crystal  space group  system  method  remark  result
the transition state in the aqueous oxidation of the Si-Sb bond of SiH2(OH)-SbH2 (a cluster model of antimony-doped silicon) by H2O2 with HF  -  3 further explicit waters, etchant at 1 mol/L, its parts already together, one-step oxidation; at this point: Si-O forms, Sb-O forms, Si-Sb breaks, O-O breaks and 3 H transfers  ωB97M-V/SMD//B3LYP-D4  -  Si-Sb Wiberg bond order (bond to the leaving group) 0.73; intrinsic atomic orbital charge on the central Si 1.00 e; intrinsic atomic orbital charge on the leaving Sb 0.02 e; Si-O Wiberg bond order (forming bond) 0.50
reaction Ti(N(CH3)2)2Cl2* + H* → Ti(N(CH3)2)Cl2* + HN(CH3)2* on Si-terminated C49-TiSi2(021) (axes a < c < b)  -  -  harmonic transition-state theory on RPBE//rev-vdW-DF2  -  log10 of the forward rate constant in s⁻¹ (200 °C, per site at unit coverages) -7.0; log10 of the forward rate constant in s⁻¹ (300 °C, per site at unit coverages) -3.4; log10 of the forward rate constant in s⁻¹ (400 °C, per site at unit coverages) -0.9; log10 of the backward rate constant in s⁻¹ (300 °C, per site at unit coverages) -7.4
clean GaN (10$\bar{1}$0)  -  reaction NH3(g) → NH2* + H* (dissociative adsorption; NH2 goes to the B atom and H to the N atom) at two bonded surface atoms (bare B and bare N), cell cross-section 1.32 nm² parallel to the surface  r²SCAN+rVV10  this method missed its lab check on barriers; a higher saddle may lie on the way; the adsorbed state is at another site  activation barrier (from the adsorbed state) 1.78 eV
gas-phase dissociation YCp2(SiH3) → YCp(SiH3) + Cp  -  -  PBE0-D3(BJ)//ωB97X-D3(BJ)  not checked against measurements  bond dissociation energy at 0 K 4.62 eV
β-Si$_{3}$N$_{4}$  P6$_{3}$/m, #176  defect pair of a nitrogen vacancy and a hafnium substitutional on silicon (V$_\text{N}$–Hf$_\text{Si}$), charge -2, spin 1/2, on the N site with 3 Si at a mean 1.74 Å, about Cs symmetry, nucleus: Si with 4 N at 1.71 to 1.75 Å, 5.2 Å from the atom with the most spin, mean of 2 alike  r²SCAN on HSE06 geometries  -  net spin on the atom (in its Voronoi cell) 0.003 electrons
monoclinic ZrO$_{2}$  -  defect pair of fluorine in an interstitial position and a niobium substitutional on zirconium (F$_\text{i}$–Nb$_\text{Zr}$), charge +1, spin 1/2, about C1 symmetry, nucleus: O with 1 F at 2.11 Å, 3 Zr at 2.20 to 2.25 Å and 1 O at 2.25 Å, with the most spin  DD-PBE0 on HSE06 geometries  a lower, rearranged state exists  isotropic ¹⁷O hyperfine coupling a -57.3 MHz; axial ¹⁷O hyperfine coupling b (A∥ = a + 2b) -115 MHz; quadrupole coupling eQVzz/h of ¹⁷O -11.5 MHz; net spin on the atom (in its Voronoi cell) 0.719 electrons
adsorbed WBr5 on tetragonal WSi2(112) (Si termination, 6.4 Cl/nm² preadsorbed)  -  slab area 1.24 × 10⁻¹⁴ cm² per cell  rev-vdW-DF2  the layer has a lower arrangement that the search missed; may include a further rebuilding of the surface; a rough estimate, and no saddle  energy to press the molecule through the layer, relative to the gas 0.19 eV
monoclinic HfO2  P21/c  Nb on Hf's site next to a vacancy of O, charge 0, spin 1/2, on the O site with 4 Hf at a mean 2.20 Å, about C1 symmetry, nucleus: Hf with 6 O at 2.03 to 2.24 Å, 3.41 Å from the atom with the most spin  PBEsol on HSE06 geometries  hardly checked against measurements for such a metal; the isotropic part lacks core polarization  isotropic ¹⁷⁷Hf hyperfine coupling a -4.90 MHz; axial ¹⁷⁷Hf hyperfine coupling b (A∥ = a + 2b) 1.31 MHz
bare β-Ga2O3(010)  -  surface Ga atom (bonded to 3 O, and to O of the adsorbate; 0.2 Å below the adsorbate-free surface's top heavy atom) beside reacted MoO2Cl2 (split into ClMoO2 (on Ga and O) and Cl (on Ga)), coverage 0.73 per nm²  r²SCAN ΔSCF on r²SCAN+rVV10 geometries  its lab check passed, but had no case like this; the surface is metastable, as it has a lower form; its calibration, in a metal, may not carry over; other products may be lower  core-level Ga 2p3/2 binding energy (from the vacuum level of the adsorbate-free surface, calibrated to one measured line) 1122.97 eV
Si  Fd$\bar{3}$m, #227  Bi dopant replacing Si at the Frank partial bounding an intrinsic stacking fault, Burgers vector 1/3⟨111⟩, line along ⟨110⟩, fault plane (111), core structure: 5/7 ring, with every atom fourfold, one defect per 15.4 Å of line  dielectric-dependent r²SCAN hybrid on r²SCAN geometries  the same calculation in r2SCAN missed its lab check  binding energy to the dislocation (positive if they attract, charge +1) 0.75 eV
amorphous WO3  -  one He atom  r²SCAN on r²SCAN+rVV10 geometries  not checked against measurements; a learned potential made the glass; its cells are open ones, with large voids; in some cells the top is approximate, as no saddle converged, or the barrier is only a lower bound for its path, or a lower path may be missing  barrier to permeation (highest point of the easiest path through the glass, relative to the free gas, median over 3 cells) 0.00 eV
amorphous In-Ga-Zn oxide (In:Ga:Zn = 3:2:1)  -  O atom (of a hydroxyl; neighbours Ga at 1.93 Å (which has 4 O), In at 2.33 Å (6 O), In at 2.60 Å (6 O); H at 0.973 Å; 0.97 Å from the defect) at interstitial H (charge +1; as a hydroxyl; nearest metals Ga at 2.4 Å, Zn at 2.7 Å, In at 2.7 Å, Ga at 2.8 Å and In at 3.2 Å), 1 eV broadening, energy scale calibrated to ZnO's measured peak  r²SCAN with half a core hole  such values missed their lab check; a learned potential made the glass  onset of the O K-edge absorption (where the cross-section reaches 0.25 Mb) 533.98 eV; centroid of the O K-edge absorption (over 528 to 548 eV) 539.67 eV; peak energy of the O K-edge absorption (1st of 2 peaks) 538.8 eV; peak energy of the O K-edge absorption (2nd of 2 peaks) 546.3 eV
aqueous hydrolysis of the silicon model compound SiH$_{2}$(SiH$_{3}$)-SiH$_{3}$ at the Si-Si bond  -  alternative direct route with no adduct rather than the lowest route found, in neat water with 4 additional explicit waters  ωB97M-V/C-PCM//B3LYP-D4  this method missed its lab check  Gibbs energy barrier at 25 °C (largest rise from the reactants or any minimum reached first) 139.6 kJ/mol
one hydrogen atom introduced into the amorphous W$_{64}$B$_{20}$N$_{16}$ structure  -  mean across simulation boxes, uncorrected for zero-point motion  DFT (r2SCAN)  not checked against measurements; for H in metallic glasses such barriers are mostly above the measured ones; a learned potential made the glass  activation energy of permeation (per atom, from H2 gas) 0.90 eV; activation energy of diffusion 0.97 eV
Ru$_{72}$Si$_{18}$O$_{10}$ (amorphous)  -  melt-and-quench structure, atoms held fixed  r²SCAN + Kubo-Greenwood on PBEsol geometries  this method missed its lab check on glasses; its elements have begun to separate, so it may depend on the cell's size; a learned potential made the glass  residual resistivity 150 μΩ cm
Al8Mo3  C2/m  interstitial N next to a vacancy of Al, vacancy on the 4i Al site whose nearest neighbor is Al at 2.68 Å, cell with β = 101°  LAK + defect scattering theory  not checked against measurements; only the initial slope, as a whole at.% may add far less  residual resistivity in the dilute limit (averaged over directions) 2610 μΩ cm per at.%
[Ti(NH$_{3}$)(OH)(H$_{2}$O)$_{4}$]²⁺(aq)  -  octahedral, spin multiplicity 2  B3LYP-D4/C-PCM with 12 explicit outer waters  -  mean bond length from Ti to ammonia 2.216 Å; mean bond length from Ti to hydroxide 1.854 Å; mean bond length from Ti to water 2.138 Å; number of hydrogen bonds donated to the outer waters 10; number of hydrogen bonds accepted from the outer waters 2
H/W(110) at a coverage of 28.3 atoms/nm²  -  recoil ejection of WH from the surface, kick away from the surface along its normal, on WH as a whole, 10 W-W and 4 W-H anchoring bonds, W 1.73 Å below the topmost atom, 0.85 nm² cell, 0 K  DFT (r2SCAN)  -  mean length of its W-W bonds to the surface (before the kick) 2.95 Å; mean length of its W-H bonds to the surface (before the kick) 1.87 Å; W-H bond length within the group (before the kick) 1.73 Å; total Bader charge of the group (before the kick) 0.38 e; Bader charge of the kicked W (before the kick) 0.55 e; mean Bader charge of the H bonded to it (before the kick) -0.24 e
gaseous FeOCl  -  name: chlorooxoiron  binary-encounter-Bethe (BEB) theory on G0W0 levels//ωB97X-D3(BJ)  not checked against measurements; a ground state's spin is unsure  total electron-impact ionization cross section at 100 eV 8.14 Å²; total electron-impact ionization cross section at 200 eV 6.98 Å²; total electron-impact ionization cross section at 500 eV 4.42 Å²; total electron-impact ionization cross section at 1000 eV 2.78 Å²
gas-phase abstraction Ru(EtCp)2 + F → Ru(cyclo[C(CHCH3)CHCHCHCH])(EtCp) + HF  -  -  transition-state theory with Eckart tunneling on PW6B95-D3(BJ)//ωB97X-D3(BJ)  not checked against measurements; in ωB97M-V at 300 °C it's limited by collisions, so only an upper bound; overstated, as the saddle lies below the reactants; another path may be far faster  log10 of the rate constant in cm³ molecule⁻¹ s⁻¹ (100 °C, high-pressure limit) -9.3; log10 of the rate constant in cm³ molecule⁻¹ s⁻¹ (200 °C, high-pressure limit) -9.2; log10 of the rate constant in cm³ molecule⁻¹ s⁻¹ (300 °C, high-pressure limit) -9.2; log10 of the rate constant in cm³ molecule⁻¹ s⁻¹ (400 °C, high-pressure limit) -9.2
rupture of the Si–N linkage upon H$_{2}$PO$_{4}$⁻ attack on Si(NHSiH$_{3}$)$_{2}$(NH$_{2}$)–NH$_{2}$ (a molecular model of silicon nitride) in aqueous media  -  3 extra explicit H2O, [etchant] = 1 M, associative pathway  PBE0-D3(BJ)/SMD//B3LYP-D4  this method missed its lab check; ωB97M-V's Si-N barriers are far below those from measured etch rates  Gibbs energy barrier at 25 °C (largest rise from the reactants or any minimum reached first) 31.2 kJ/mol; log10 of the Eyring rate per bond in s⁻¹ (25 °C, 1 mol/L of etchant) 7.3
O interstitial near the SiO$_{2}$/4H-SiC(11$\bar{2}$0) interface  -  depth 7.4 Å in 4H-SiC (interface 2), coordination 1C+2Si for q = +2, 4Si for q = -2  HISS  one site in one model; shallow levels aren't counted; its depth differs with its charge  stable charge with the Fermi level at the VBM of 4H-SiC 1 e; stable charge with the Fermi level at the CBM of 4H-SiC -2 e
a-InGaZnO (In:Ga:Zn = 1:4:1) with one O atom replaced by Cl  -  avg. over sites  HSE06 + transition-state theory with r²SCAN prefactors  a learned potential made the glass; not checked against measurements; a lower hop is often missed; one hop doesn't show how mobile it is  log10 of the lowest-barrier hop's rate per second (charge +1, Cl moves to another place, at 100 °C) -11.1; log10 of the lowest-barrier hop's rate per second (charge +1, Cl moves to another place, at 250 °C) -4.2; log10 of the lowest-barrier hop's rate per second (charge +1, Cl moves to another place, at 400 °C) -0.4
Pd2Si  P-62m  Be on Si's site, the lowest of the inequivalent sites  RPBE on r²SCAN geometries  not checked against measurements  solution energy (against bulk Be and bulk Si) 0.65 eV
α-cristobalite SiO$_{2}$(101) with a single-silanol surface concentration of 4.9 × 10¹⁴ cm⁻²  -  reaction O-SiHMe2* + NH3 → O-SiMe2(NH2)* + H2 (co-reactant's ligand exchange; following O-H* + SiH2Me2 → O-SiHMe2* + H2; the grafted Si is bonded to one O of the surface), calculated in a cell of 1.63 square nanometers  transition-state theory on r²SCAN+rVV10  this method missed its lab check on barriers  log10 of the rate of crossing the barrier in s⁻¹ (from the gas at 1 Torr, per free site, 100 °C) -7.8; log10 of the rate of crossing the barrier in s⁻¹ (from the gas at 1 Torr, per free site, 200 °C) -6.1; log10 of the rate of crossing the barrier in s⁻¹ (from the gas at 1 Torr, per free site, 300 °C) -4.9; log10 of the rate of crossing the barrier in s⁻¹ (from the gas at 1 Torr, per free site, 400 °C) -4.1; log10 of the rate constant of crossing the barrier in s⁻¹ (from the adsorbed state, 100 °C) -7.1; log10 of the rate constant of crossing the barrier in s⁻¹ (from the adsorbed state, 200 °C) -3.4
the aqueous cleavage of the In-O bond of In(OH)2(H2O)-OZn(OH)(H2O)2 (a cluster model of an oxide of In, Ga, Zn or Sn, such as IGZO or ITO) by HCl  -  3 further explicit waters, etchant at 1 mol/L, its parts already together, a path on which the metal first binds the new group  LC-ωPBE-D3(BJ)/SMD//B3LYP-D4  this method missed its lab check; the metal has fewer neighbors than in many solids, so may react far more easily than its film; the metal may hold too few waters; ωB97M-V's barriers on metals are below measured ones; forms with a further bridge, which can be much lower, were left out  Gibbs energy barrier at 25 °C (largest rise from the reactants or any minimum reached first) 38.4 kJ/mol; log10 of the Eyring rate per bond in s⁻¹ (25 °C, 1 mol/L of preassociated etchant) 6.1
Zr on Si's site near the interface of Hf0.5Zr0.5O2/SiO2 on Si(001)  -  interface 3 (2nd SiO$_{2}$/Hf$_{0.5}$Zr$_{0.5}$O$_{2}$) + 0.6 Å into a-Hf$_{0.5}$Zr$_{0.5}$O$_{2}$, site with 4 bonded O  hybrid DFT (HSE06)  one site in one model  net spin moment (charge state 0) 0.00 μB; length of the Zr atom's shortest bond, to O (charge state 0) 1.883 Å; intrinsic atomic orbital (IAO) charge of the Zr atom (charge state 0) 1.63 e
ordered Hf$_{0.5}$Zr$_{0.5}$O$_{2}$  Pc, #7  cobalt substitutional on hafnium (Co$_\text{Hf}$), polar orthorhombic phase, Hf and Zr in alternate (001) planes, charge -3, spin 1, about C1 symmetry, nucleus: Zr with 7 O at 1.97 to 2.29 Å, 3.15 Å from the atom with the most spin  DD-PBE0 on HSE06 geometries  hardly checked against measurements for such a metal; the isotropic part is numerically unsure by about 3 MHz; the isotropic part lacks core polarization  isotropic ⁹¹Zr hyperfine coupling a -1.93 MHz
Si-substituted γ-InSe (R3m, 6.25% Si on the In site, 1.1×10²¹ cm⁻³)  -  bulk layered crystal, periodic array of neutral dopants, site beside 3 Se and 1 In (in its layer's upper half, along z), at the undoped r2SCAN+rVV10 lattice, site symmetry 3m  r²SCAN on r²SCAN+rVV10 geometries  the same calculation in HSE06 missed its lab check; another form is close in energy, and other methods may prefer it  change from spin-orbit coupling in the optical effective mass (undoped host with as many electrons in rigid bands) 1 %
Cl absorbed interstitially just under the (110) surface of Rh  -  1.6 Cl atoms/nm², lowest-energy site 2.15–4.3 Å below the surface  RPBE on rescaled rev-vdW-DF2 geometries  the same calculation in rev-vdW-DF2 missed its lab check on pure metals; metastable, as a structure with a displaced host atom lies over 1 eV lower  absorption energy (Cl taken from gaseous HCl minus ½ H2, negative if exothermic) 6.44 eV; energy relative to Cl on the surface 7.41 eV
sapphire (Al$_{2}$O$_{3}$)  -  defect pair of a fluorine substitutional on oxygen and a carbon substitutional on oxygen (F$_\text{O}$–C$_\text{O}$), charge 0, spin 1/2, about C1 symmetry, nucleus: Al with 5 O at 1.88 to 2.06 Å and 1 C at 1.90 Å, 1.9 Å from the atom with the most spin  hybrid DFT (HSE06)  the isotropic part lacks core polarization  principal ²⁷Al hyperfine value (smallest in size) 1.58 MHz; principal ²⁷Al hyperfine value (middle in size) 2.50 MHz; principal ²⁷Al hyperfine value (largest in size) 16.1 MHz
the gas-phase oxygen transfer Pt(CH3)2(CO) + N2O → PtO(CH3)2(CO) + N2  -  -  ωB97X-D3(BJ)  -  Pt-O distance (new bond in the first product) 1.76 Å; Pt-O Mayer bond order (new bond in the first product) 1.54; Hirshfeld charge on the Pt in the first product 0.50 e